Relaxed structures from a DFT study of Zn on Hf's site near the interface of amorphous HfO2 on amorphous InGa3Zn2O8

They can include metastable forms and reference structures, such as a clean host or a free molecule. Learned potentials proposed many of the starting structures, and made any amorphous part.

A periodic cell (Ga30Hf39In10O160Zn21, charge -2), relaxed in HSE06:
260
Lattice="11 0 0 0 11 0 0 0 25.96" pbc="T T T"
O 6.216 8.441 0.044
Ga 0.834 4.865 0.15
O 0.624 1.361 0.398
Ga 1.789 9.375 0.571
O 4.296 0 0.67
O 4.479 5.769 0.753
O 0.473 8.103 0.832
O 10.244 5.857 0.929
O 3.421 8.473 0.936
Zn 4.757 1.907 0.978
In 9.741 2.454 1.096
O 7.702 9.994 1.294
O 1.801 5.529 1.64
Zn 7.279 0.875 1.681
O 7.166 5.866 1.689
Zn 7.057 7.984 1.792
In 9.773 9.83 1.821
O 1.026 10.387 1.951
Ga 1.395 1.304 2.148
O 6.205 2.631 2.137
Zn 5.688 4.596 2.078
Ga 4.501 9.779 2.1
O 3.143 2.048 2.179
Ga 0.491 6.784 2.245
O 9.007 7.812 2.334
O 0.576 3.039 2.394
O 9.345 0.876 2.474
O 8.889 3.74 2.543
Ga 8.874 5.627 2.517
In 3.454 6.788 2.482
Zn 2.599 3.87 2.675
O 5.213 8.087 2.907
O 5.77 0.059 2.99
O 1.694 7.855 3.143
O 4.21 4.924 3.367
O 10.57 5.805 3.53
O 3.322 10.188 3.452
Zn 7.547 2.872 3.614
Zn 4.038 1.02 3.698
Ga 1.497 9.661 3.737
Ga 0.146 4.083 3.884
O 10.313 9.656 3.963
O 1.174 0.767 4.085
O 8.147 6.087 4.258
In 10.093 0.802 4.512
O 1.88 4.306 4.537
In 9.075 7.964 4.484
Ga 6.749 10.644 4.465
O 7.12 8.883 4.67
Ga 5.471 7.87 4.775
O 8.024 0.965 4.933
O 3.467 6.914 4.891
O 10.249 2.973 5.036
O 6.585 3.599 5.058
Ga 3.438 5.073 5.154
O 3.688 1.941 5.289
Ga 7.233 5.207 5.543
O 1.667 9.328 5.594
O 5.898 6.424 5.784
O 5.885 0.204 5.985
In 1.93 1.184 6.048
Zn 5.072 2.916 6.155
Ga 2.807 8.044 6.17
O 9.891 7.846 6.37
O 4.609 8.678 6.363
O 10.831 0.311 6.556
Zn 0.07 9.314 6.71
Ga 7.455 1.07 6.767
Ga 10.499 3.408 6.805
O 4.038 4.522 6.81
O 8.066 5.17 7.198
Ga 4.787 10.342 7.152
O 1.08 2.601 7.32
O 10.637 5.144 7.281
O 3.076 10.982 7.425
O 6.343 2.32 7.533
O 9.134 2.324 7.551
Ga 9.181 6.645 7.579
Zn 5.793 7.124 7.563
O 2.121 7.454 7.76
O 8.342 10.761 7.767
O 7.572 7.728 7.989
Ga 9.932 0.655 8.195
Zn 0.975 5.933 8.304
In 7.751 3.614 8.626
O 5.84 10.376 8.633
Ga 4.227 4.692 8.728
O 0.457 9.791 8.671
Ga 7.494 9.36 8.827
Ga 2.241 10.333 8.945
Zn 1.788 2.676 9.037
O 4.588 6.651 8.981
Zn 5.472 1.625 9.165
O 3.779 2.917 9.161
O 10.266 6.906 9.183
O 6.059 4.663 9.315
Ga 2.918 7.392 9.532
O 2.393 5.468 9.633
O 3.491 9.193 9.653
O 1.952 0.792 9.973
O 9.938 0.987 10.024
O 7.231 2.029 10.033
Ga 10.753 8.687 10.024
O 8.972 9.33 10.09
O 8.969 4.116 10.352
O 6.427 8.71 10.427
Ga 9.587 5.836 10.619
In 6.226 6.375 10.594
O 1.372 7.829 10.638
O 4.829 0.743 10.71
Ga 4.966 9.907 10.651
O 1.152 3.154 10.783
Ga 8.336 0.903 10.991
O 8.193 6.871 11.022
Zn 0.506 0.443 11.164
In 3.313 2 11.226
Ga 1.863 4.812 11.432
Zn 7.254 3.404 11.497
Ga 7.94 8.774 11.614
O 10.969 5.322 11.7
O 3.531 3.987 11.799
O 0.083 9.586 11.848
In 10.281 3.161 12.046
O 4.685 6.809 11.968
O 6.408 4.826 12.205
O 7.748 10.648 12.171
O 4.746 9.601 12.433
O 8.3 2.1 12.485
Ga 1.138 8.015 12.521
Ga 4.685 5.083 12.658
O 10.92 1.284 12.817
O 2.74 0.903 12.886
O 2.054 6.26 12.864
Zn 5.654 8.1 13.206
O 7.572 8.138 13.273
O 1.184 3.669 13.389
O 10.597 7.411 13.441
Zn 10.296 10.39 13.44
Zn 3.473 10.214 13.619
O 9.623 4.226 13.798
Hf 0.212 5.5 13.892
O 2.179 8.597 14.02
Hf 7.371 0.884 14.094
Hf 1.53 1.883 14.12
O 4.361 5.213 14.441
Zn 8.879 7.447 14.494
O 5.736 2.135 14.638
Hf 3.221 6.849 14.71
O 8.87 10.7 14.715
O 4.903 7.989 14.991
O 0.488 10.718 15.022
O 8.469 2.131 15.347
Zn 5.617 4.005 15.306
O 6.098 10.674 15.281
O 1.637 5.675 15.374
O 2.982 2.457 15.479
O 3.285 10.651 15.508
O 10.027 5.944 15.63
O 7.233 5.106 15.718
O 0.429 2.086 15.808
Hf 8.947 4.141 15.781
Hf 4.613 1.091 16.027
Hf 9.91 0.819 16.101
O 7.955 7.986 16.099
Hf 1.603 9.437 16.115
Hf 6.145 8.88 16.428
O 2.735 7.667 16.591
O 0.011 8.093 16.716
O 10.922 4.083 17.033
Hf 1.805 2.976 17.138
Hf 0.634 6.165 17.069
O 5.358 4.019 17.244
O 10.074 10.355 17.494
O 5.89 1.198 17.602
O 5.497 7.179 17.57
Hf 9.114 8.469 17.717
O 8.421 4.23 17.77
Hf 6.767 5.528 17.809
O 9.499 1.787 17.891
O 3.461 1.874 17.875
O 7.471 9.683 17.914
O 2.132 10.083 17.87
O 2.138 4.821 18.004
O 4.935 9.666 17.971
Hf 3.698 8.033 18.425
O 1.032 1.782 18.583
O 8.241 6.82 18.658
Hf 5.226 2.805 18.833
Hf 10.046 3.61 18.875
O 10.751 5.737 18.921
O 1.669 7.486 18.998
Hf 10.041 0.377 19.247
Hf 6.366 10.917 19.195
Hf 2.639 0.488 19.279
O 10.13 8.42 19.537
O 6.177 4.65 19.599
O 3.849 6.383 19.651
O 6.88 2.039 19.806
Hf 1.769 5.595 19.909
O 4.576 0.912 19.99
O 3.236 9.377 20.09
O 8.327 10.782 20.111
O 0.762 10.753 20.156
O 0.733 3.882 20.336
O 8.906 4.504 20.322
O 9.877 2.039 20.435
Hf 9.436 6.509 20.417
O 4.124 3.442 20.456
Hf 0.967 8.747 20.484
O 6.104 9.752 20.927
O 2.338 1.554 21.139
Hf 7.493 3.338 21.205
Hf 4.714 5.317 21.209
O 0.386 6.79 21.269
O 8.028 7.696 21.323
Hf 0.547 2.265 21.5
O 2.638 5.619 21.75
Hf 8.059 9.641 21.794
Hf 4.343 9.058 21.859
O 10.218 9.485 21.925
Hf 4.167 2 21.998
O 5.25 7.197 22.01
O 6.588 4.94 22.08
O 2.25 8.456 22.157
O 6.17 2.175 22.497
O 9.101 5.772 22.53
O 4.219 10.966 22.541
O 8.633 2.836 22.862
O 4.185 3.973 22.917
Hf 7.204 6.717 22.961
O 0.461 3.448 23.113
Hf 1.6 6.784 23.063
O 0.402 0.93 23.244
O 7.1 8.759 23.465
O 8.631 10.764 23.489
Hf 10.616 10.156 23.719
Hf 9.654 4.33 23.785
O 3.145 1.71 24.029
O 0.304 8.223 23.968
O 4.234 8.93 24.026
Hf 7.082 2.248 24.37
O 3.059 6.374 24.423
O 0.267 5.802 24.491
O 5.746 5.997 24.488
Hf 3.918 10.866 24.569
O 6.074 0.346 24.701
Hf 1.251 2.174 24.666
Hf 4.11 4.508 24.783
O 8.375 6.778 24.781
O 8.011 4.001 24.973
O 1.93 10.318 24.988
Hf 7.468 9.953 25.13
O 5.405 3.042 25.401
Hf 10.159 7.374 25.384
Hf 4.589 7.474 25.373
O 10.643 3.505 25.506
O 2.299 3.831 25.461
O 9.583 9.447 25.496
Zn 7.207 5.529 25.783
O 8.199 1.384 25.885

A periodic cell (Ga30Hf39In10O160Zn21, charge -2), relaxed in HSE06:
260
Lattice="11 0 0 0 11 0 0 0 25.96" pbc="T T T"
O 6.211 8.442 0.038
Ga 0.846 4.859 0.142
O 0.631 1.356 0.403
Ga 1.784 9.375 0.562
O 4.29 -0.001 0.668
O 4.486 5.766 0.756
O 10.253 5.856 0.93
O 0.446 8.123 0.852
O 3.412 8.469 0.922
Zn 4.762 1.903 0.972
In 9.751 2.448 1.095
O 7.713 9.979 1.292
O 1.803 5.522 1.637
Zn 7.289 0.863 1.675
O 7.171 5.854 1.693
Zn 7.061 7.974 1.769
In 9.78 9.809 1.817
O 1.044 10.386 1.958
Ga 1.403 1.299 2.147
O 6.207 2.629 2.136
Zn 5.681 4.591 2.059
Ga 4.495 9.776 2.087
O 3.151 2.039 2.185
Ga 0.495 6.778 2.244
O 0.587 3.032 2.405
O 8.992 7.79 2.35
O 9.353 0.864 2.471
O 8.903 3.736 2.546
Ga 8.881 5.627 2.521
In 3.453 6.772 2.458
Zn 2.599 3.86 2.684
O 5.209 8.082 2.874
O 5.775 0.056 2.978
O 1.706 7.847 3.136
O 4.211 4.912 3.368
O 10.583 5.802 3.534
O 3.34 10.174 3.471
Zn 7.54 2.888 3.602
Zn 4.049 1.016 3.701
Ga 1.509 9.653 3.731
Ga 0.147 4.078 3.89
O 10.299 9.639 3.964
O 1.175 0.757 4.09
O 8.175 6.056 4.285
In 10.09 0.788 4.504
In 9.052 7.957 4.492
Ga 6.747 10.646 4.458
O 1.882 4.298 4.555
Ga 5.446 7.871 4.726
O 7.097 8.882 4.679
O 8.029 0.951 4.939
O 3.471 6.904 4.881
O 10.252 2.963 5.041
O 6.597 3.575 5.079
Ga 3.45 5.059 5.157
O 3.685 1.958 5.282
Ga 7.227 5.192 5.554
O 1.627 9.294 5.583
O 5.899 6.429 5.729
O 5.868 0.225 5.964
In 1.915 1.225 6.034
Ga 2.777 8.023 6.145
Zn 5.068 2.909 6.175
O 4.588 8.681 6.344
O 9.787 7.872 6.421
O 10.821 0.309 6.556
Zn 0.04 9.304 6.707
Ga 7.446 1.081 6.762
Ga 10.468 3.399 6.811
O 4.06 4.529 6.825
Ga 4.761 10.362 7.121
O 7.994 5.172 7.246
O 1.061 2.615 7.33
O 10.581 5.14 7.291
Zn 5.708 7.207 7.45
O 3.045 10.985 7.389
O 6.334 2.316 7.556
O 9.106 2.321 7.561
Ga 9.141 6.624 7.617
O 2.074 7.418 7.721
O 8.328 10.75 7.761
O 7.476 7.666 8.134
Ga 9.92 0.649 8.186
Zn 0.943 5.891 8.314
O 5.82 10.392 8.596
In 7.712 3.606 8.67
O 0.444 9.773 8.665
Ga 4.207 4.669 8.77
Ga 7.475 9.389 8.833
O 4.568 6.664 8.904
Ga 2.226 10.329 8.915
Zn 1.799 2.647 9.039
O 3.789 2.872 9.143
Zn 5.485 1.567 9.19
O 10.234 6.889 9.21
O 6.022 4.639 9.478
Ga 2.878 7.384 9.469
O 2.405 5.451 9.607
O 3.488 9.173 9.582
O 1.969 0.771 9.971
O 9.932 0.967 10.01
Ga 10.748 8.679 10.033
O 7.208 2.049 10.075
O 8.962 9.31 10.102
In 6.275 6.568 10.303
O 8.907 4.14 10.394
O 6.429 8.775 10.434
O 1.375 7.817 10.617
O 4.826 0.698 10.743
Ga 9.574 5.841 10.672
Ga 4.905 9.879 10.674
O 1.174 3.142 10.779
Ga 8.336 0.921 10.998
Zn 0.507 0.426 11.139
O 8.158 6.843 11.108
In 3.334 1.996 11.239
Ga 1.896 4.794 11.455
Zn 7.299 3.459 11.572
Ga 7.944 8.812 11.649
O 3.584 4.002 11.726
O 10.987 5.299 11.693
O 0.093 9.572 11.84
O 5.019 6.622 11.925
In 10.328 3.136 12.073
O 7.676 10.677 12.159
O 4.597 9.377 12.385
O 8.434 2.075 12.477
Ga 1.164 8.007 12.518
Ga 4.802 4.969 12.673
O 0.011 1.257 12.81
O 2.103 6.274 12.835
O 2.825 0.903 12.918
O 6.372 4.179 12.948
Zn 5.704 8.005 13.207
O 7.613 8.197 13.314
O 1.257 3.674 13.357
O 10.61 7.387 13.407
Zn 10.366 10.395 13.459
Zn 3.509 10.181 13.641
O 9.692 4.207 13.818
Hf 0.249 5.497 13.892
O 2.161 8.582 14.045
Hf 7.399 0.886 14.098
Hf 1.583 1.883 14.123
O 4.336 5.214 14.441
Zn 8.914 7.435 14.508
O 5.76 2.046 14.678
Hf 3.244 6.827 14.725
O 8.92 10.71 14.7
O 4.928 7.972 14.98
O 0.538 10.738 15.042
Zn 5.796 4.007 15.098
O 6.148 10.632 15.279
O 8.495 2.136 15.352
O 1.656 5.655 15.376
O 3.005 2.427 15.496
O 3.33 10.612 15.517
O 10.071 5.952 15.626
O 7.319 5.15 15.719
O 0.441 2.121 15.783
Hf 9.004 4.141 15.799
Hf 4.645 1.069 16.044
Hf 9.943 0.83 16.099
O 7.984 7.984 16.102
Hf 1.631 9.428 16.119
Hf 6.172 8.871 16.423
O 2.748 7.644 16.606
O 0.036 8.096 16.718
O 10.952 4.091 17.045
Hf 1.833 2.978 17.136
Hf 0.673 6.174 17.075
O 5.457 3.978 17.171
O 10.094 10.357 17.489
O 5.926 1.18 17.611
O 5.511 7.168 17.566
Hf 9.134 8.466 17.72
O 8.453 4.223 17.779
Hf 6.783 5.516 17.77
O 9.53 1.788 17.892
O 3.495 1.883 17.885
O 7.492 9.67 17.925
O 2.166 10.072 17.877
O 2.172 4.819 18.009
O 4.959 9.661 17.971
Hf 3.724 8.029 18.425
O 1.062 1.771 18.569
O 8.272 6.814 18.655
Hf 5.269 2.818 18.795
Hf 10.07 3.61 18.88
O 10.78 5.737 18.925
O 1.689 7.483 19.002
Hf 10.063 0.372 19.244
Hf 6.388 10.911 19.197
Hf 2.667 0.486 19.276
O 10.152 8.423 19.541
O 6.194 4.652 19.578
O 3.869 6.383 19.654
O 6.903 2.04 19.802
Hf 1.79 5.59 19.911
O 4.601 0.904 19.997
O 3.26 9.371 20.096
O 8.349 10.782 20.115
O 0.784 10.752 20.156
O 0.76 3.874 20.337
O 8.934 4.502 20.334
O 9.902 2.034 20.433
O 4.157 3.436 20.437
Hf 9.451 6.509 20.408
Hf 0.99 8.746 20.483
O 6.125 9.744 20.932
O 2.359 1.548 21.136
Hf 7.513 3.334 21.199
Hf 4.737 5.308 21.192
O 0.402 6.786 21.273
O 8.048 7.692 21.327
Hf 0.57 2.258 21.499
O 2.66 5.615 21.75
Hf 8.077 9.638 21.793
Hf 4.364 9.05 21.856
O 10.237 9.48 21.93
Hf 4.197 1.99 21.97
O 5.268 7.19 22.013
O 6.606 4.936 22.071
O 2.265 8.451 22.159
O 6.193 2.167 22.498
O 9.114 5.772 22.549
O 4.239 10.96 22.54
O 8.651 2.824 22.86
O 4.203 3.959 22.903
Hf 7.216 6.713 22.96
O 0.484 3.441 23.115
Hf 1.612 6.779 23.055
O 0.414 0.927 23.244
O 7.105 8.758 23.461
O 8.642 10.761 23.49
Hf 10.632 10.152 23.721
Hf 9.672 4.314 23.777
O 3.159 1.705 24.032
O 0.325 8.22 23.978
O 4.236 8.924 24.025
Hf 7.096 2.244 24.368
O 3.068 6.359 24.422
O 0.278 5.797 24.492
O 5.754 5.986 24.49
Hf 3.928 10.864 24.562
O 6.083 0.343 24.709
Hf 1.268 2.163 24.665
Hf 4.12 4.495 24.763
O 8.37 6.798 24.796
O 8.026 3.999 24.967
O 1.928 10.323 24.983
Hf 7.478 9.943 25.122
O 5.418 3.04 25.401
Hf 10.165 7.366 25.378
Hf 4.592 7.466 25.363
O 10.655 3.499 25.507
O 2.313 3.823 25.461
O 9.59 9.443 25.492
Zn 7.221 5.522 25.782
O 8.209 1.384 25.891

A periodic cell (Ga30Hf39In10O160Zn21, charge +1, net moment 1 μB), relaxed in HSE06:
260
Lattice="11 0 0 0 11 0 0 0 25.96" pbc="T T T"
O 6.307 8.36 0.002
Ga 0.803 4.841 0.23
O 0.6 1.33 0.385
O 4.408 5.845 0.621
Ga 1.794 9.334 0.563
O 4.292 0.013 0.675
O 0.557 7.994 0.798
O 3.464 8.489 0.875
O 10.231 5.824 0.977
Zn 4.789 1.912 1.061
In 9.715 2.415 1.112
O 7.677 9.964 1.322
Zn 7.266 0.824 1.731
O 1.811 5.481 1.689
O 7.123 5.779 1.79
Zn 7.048 7.937 1.809
In 9.751 9.825 1.847
O 1 10.343 1.936
Ga 1.391 1.274 2.136
Ga 4.485 9.757 2.084
O 3.142 2.016 2.192
O 6.297 2.495 2.234
Ga 0.527 6.761 2.286
O 9.009 7.79 2.3
O 0.58 3.008 2.388
In 3.493 6.74 2.392
O 9.331 0.861 2.519
Ga 8.899 5.6 2.525
O 8.927 3.711 2.583
Zn 2.604 3.823 2.709
Zn 5.963 4.397 2.673
O 5.208 8.054 2.86
O 5.742 10.988 3.01
O 1.754 7.841 3.118
O 4.208 4.903 3.363
O 3.316 10.154 3.447
O 10.598 5.793 3.56
Zn 4.042 0.974 3.7
Ga 1.512 9.629 3.724
Zn 7.788 2.674 3.75
Ga 0.138 4.051 3.879
O 10.3 9.618 3.97
O 1.184 0.737 4.076
O 8.2 6.075 4.269
In 10.123 0.741 4.544
In 9.063 7.952 4.486
Ga 6.737 10.616 4.474
O 1.874 4.249 4.568
Ga 5.428 7.861 4.714
O 7.103 8.858 4.665
O 6.526 3.696 4.816
O 8.03 0.955 4.949
O 3.472 6.895 4.89
O 10.214 2.946 5.031
Ga 3.421 5.06 5.157
O 3.718 1.928 5.272
Ga 7.237 5.213 5.518
O 1.629 9.29 5.579
O 5.912 6.435 5.719
O 5.901 0.191 5.998
In 1.946 1.207 6.024
Zn 5.107 2.928 6.087
Ga 2.778 8.021 6.143
O 4.591 8.676 6.342
O 9.774 7.876 6.43
O 10.84 0.288 6.559
Zn 0.058 9.278 6.72
Ga 7.462 1.029 6.802
Ga 10.491 3.377 6.801
O 4.09 4.513 6.797
Ga 4.765 10.343 7.137
O 8.001 5.151 7.194
O 1.085 2.599 7.308
O 10.575 5.12 7.295
Zn 5.706 7.212 7.43
O 3.057 10.982 7.404
O 6.366 2.35 7.473
O 9.136 2.286 7.558
Ga 9.153 6.599 7.599
O 2.066 7.445 7.729
O 8.358 10.714 7.786
Ga 9.958 0.62 8.202
O 7.463 7.616 8.201
Zn 0.946 5.9 8.282
In 7.75 3.598 8.612
O 5.833 10.389 8.61
Ga 4.241 4.661 8.728
O 0.445 9.81 8.681
O 4.571 6.635 8.879
Ga 7.496 9.366 8.858
Ga 2.241 10.33 8.931
Zn 1.813 2.633 9.023
Zn 5.482 1.582 9.13
O 3.806 2.874 9.133
O 10.229 6.896 9.197
O 6.063 4.622 9.469
Ga 2.893 7.379 9.467
O 2.387 5.459 9.583
O 3.506 9.171 9.595
O 2.007 0.776 10
O 9.946 0.969 10.028
O 7.241 1.999 9.979
Ga 10.766 8.683 10.031
O 8.987 9.295 10.139
In 6.311 6.582 10.251
O 8.92 4.148 10.366
O 6.461 8.795 10.463
Ga 9.569 5.861 10.647
O 1.381 7.831 10.617
O 4.887 0.729 10.74
O 1.081 3.147 10.721
Ga 4.933 9.901 10.655
Ga 8.337 0.9 10.976
Zn 0.521 0.45 11.145
In 3.38 1.992 11.227
O 8.159 6.837 11.168
Zn 7.222 3.425 11.407
Ga 1.832 4.782 11.364
O 3.513 4.015 11.671
O 10.992 5.348 11.676
Ga 7.968 8.78 11.681
O 4.965 6.735 11.822
O 0.141 9.606 11.869
In 10.267 3.147 11.976
O 7.738 10.662 12.187
O 8.35 2.1 12.442
O 4.639 9.467 12.397
Ga 4.674 5.093 12.529
Ga 1.184 8.039 12.512
O 6.278 4.288 12.678
O 10.97 1.293 12.816
O 2.827 0.965 12.948
O 2.126 6.317 12.851
Zn 5.682 8.04 13.175
O 1.286 3.726 13.306
O 10.626 7.422 13.413
O 7.602 8.217 13.379
Zn 10.386 10.401 13.469
Zn 3.476 10.214 13.609
O 9.729 4.202 13.77
Hf 0.276 5.527 13.842
Hf 7.414 0.843 14.035
Hf 1.528 1.956 14.075
O 2.175 8.613 14.069
O 4.387 5.253 14.361
Zn 8.911 7.385 14.484
O 5.764 2.08 14.613
Zn 5.992 4.019 14.589
Hf 3.245 6.828 14.72
O 8.924 10.673 14.727
O 4.931 7.989 14.977
O 0.551 10.798 15.088
O 6.119 10.669 15.239
O 8.471 2.104 15.304
O 1.657 5.659 15.375
O 2.934 2.409 15.543
O 7.371 5.038 15.479
O 3.378 10.589 15.531
O 10.06 5.958 15.59
O 0.31 2.247 15.71
Hf 9.13 4.025 15.725
Hf 4.619 1.104 15.966
Hf 9.929 0.84 16.089
Hf 1.667 9.458 16.106
O 7.873 7.764 16.216
Hf 6.092 8.965 16.41
O 2.735 7.642 16.636
O 0.001 8.138 16.698
Hf 0.655 6.204 17.046
Hf 1.734 2.979 17.149
O 10.928 4.135 17.064
O 5.024 4.09 17.248
Hf 7.19 6.058 17.266
O 5.495 7.188 17.526
O 10.124 10.444 17.54
O 5.866 1.189 17.575
O 8.461 4.452 17.633
Hf 9.221 8.589 17.747
O 7.511 9.763 17.802
O 3.393 1.882 17.94
O 9.448 1.886 17.871
O 2.149 10.104 17.881
O 2.137 4.815 18.029
O 4.972 9.632 18.022
O 5.868 4.505 18.165
O 0.948 1.735 18.547
Hf 3.703 7.998 18.472
O 8.306 6.958 18.657
Hf 5.108 2.583 18.901
Hf 9.95 3.701 18.876
O 10.725 5.803 18.903
O 1.679 7.512 19.028
Hf 6.422 10.859 19.203
Hf 2.589 0.472 19.316
Hf 10.07 0.507 19.258
O 10.147 8.491 19.536
O 6.873 2.078 19.819
O 3.853 6.365 19.751
Hf 1.706 5.621 19.909
O 4.568 0.903 19.993
O 3.212 9.414 20.111
O 8.36 10.777 20.092
O 8.691 4.564 20.191
O 0.76 10.829 20.227
O 0.612 3.93 20.296
Hf 9.427 6.51 20.434
O 9.782 2.132 20.495
O 4.463 3.572 20.526
Hf 0.958 8.787 20.535
O 6.13 9.777 20.95
O 2.361 1.788 21.093
Hf 7.564 3.245 21.327
O 0.35 6.834 21.27
O 8.036 7.702 21.302
Hf 0.509 2.348 21.549
Hf 4.53 5.421 21.488
O 6.551 4.972 21.799
O 2.479 5.527 21.785
Hf 8.123 9.637 21.82
Hf 4.324 9.125 21.887
O 10.259 9.493 21.949
Hf 4.15 2.07 22.101
O 5.237 7.261 22.095
O 2.248 8.439 22.178
O 9.074 5.677 22.43
O 4.176 0.034 22.541
O 6.168 2.208 22.556
Hf 7.235 6.675 22.938
O 8.619 2.856 22.996
O 4.136 4.003 23.015
O 0.393 3.499 23.148
Hf 1.535 6.783 23.113
O 0.417 0.948 23.225
O 7.264 8.677 23.511
O 8.666 10.759 23.508
Hf 10.649 10.165 23.766
Hf 9.567 4.433 23.949
O 3.112 1.738 24.045
O 0.239 8.198 23.983
O 4.261 9.002 24.01
O 3.097 6.397 24.317
O 5.796 5.954 24.431
Hf 7.062 2.209 24.46
O 0.263 5.8 24.557
Hf 3.884 10.899 24.606
O 6.056 0.312 24.688
Hf 1.205 2.207 24.677
O 8.483 6.443 24.722
Hf 4.082 4.516 24.939
O 1.892 10.285 24.968
O 7.976 3.909 25.144
Hf 7.485 9.968 25.168
Hf 4.637 7.488 25.296
Hf 10.131 7.364 25.447
O 5.372 3.013 25.456
O 10.62 3.493 25.547
O 2.267 3.831 25.51
O 9.588 9.418 25.543
O 8.202 1.262 25.89
Zn 7.094 5.449 25.88
